Compound  Symmetry  Theory  Result
Mg3Cu4Al7  No. 12  r2SCAN meta-GGA  cell volume per atom 16.1 Å³/atom
NH4K5Zn4Sn5S17  No. 119  r2SCAN+rVV10 shifted to the HSE06 gap  ordinary index no at 589 nm (E ⊥ c) 2.18; refractive index along the c axis at 589 nm 2.17
GdYF6  No. 174  r2SCAN meta-GGA  m(Gd) 6.88 μ_B
Ag2CoF6  No. 14  r2SCAN+U  stiffness coefficient c44 14.1 GPa; stiffness coefficient c55 24.8 GPa; stiffness coefficient c66 8.2 GPa; stiffness coefficient c15 -9.5 GPa; stiffness coefficient c25 -0.7 GPa; stiffness coefficient c35 -24.1 GPa
Sc7Al3  No. 71  r2SCAN meta-GGA  Curie–Weiss θ 224 K
Ca2Pt8P  No. 38  r2SCAN meta-GGA  Fermi-level density of states g(EF) in the presence of SOC 0.43 per eV per atom; cohesive energy with SOC 5.18 eV per atom
GdLu(PO4)2  I-4m2  r2SCAN meta-GGA  m* of holes parallel to the (001) plane 2.7 m_e; effective mass of holes in the c direction 7.7 m_e
V2Pd3  Cmcm  r2SCAN meta-GGA  cell volume per atom 14.5 Å³/atom
Na2Mg2WO6  No. 12  r2SCAN meta-GGA  cohesive energy with SOC 5.24 eV per atom
Mg5AgAu2  No. 55  r2SCAN meta-GGA  formation energy per atom -0.39 eV per atom
Ca3Cr2O7  I4/mmm  r2SCAN meta-GGA  Neel temperature 203 K; mean-field transition temperature TMF 360 K; Curie–Weiss θ -293 K; magnon band width 111 meV; maximum magnon velocity 36 km s⁻¹
CsPb2CrBr8  No. 2  HSE06 hybrid DFT  calculated Eg^dir 3.00 eV; bandgap calculated with spin–orbit coupling (SOC) 2.93 eV
ZnBeTe2  No. 160  r2SCAN+rVV10  Be quadrupolar coupling magnitude 0.054 MHz; highest NQR transition frequency for Be 0.027 MHz
IrZn6  No. 65  r2SCAN meta-GGA  average interband dielectric loss factor ε″ over the 800–2500 nm band 29
La6Ag3N2  No. 139  r2SCAN meta-GGA  nearest-neighbour La–N distance 2.28 Å; nearest-neighbour La–Ag distance 3.16 Å
Na4RuH6  R-3c  r2SCAN meta-GGA  bulk modulus divided by modulus of rigidity 1.29; compressional wave velocity 4.45 km s⁻¹; transverse wave speed cT 2.74 km s⁻¹; mean acoustic wave velocity 3.03 km s⁻¹; Debye temperature 393 K; κ_min 1.0 W m-1 K-1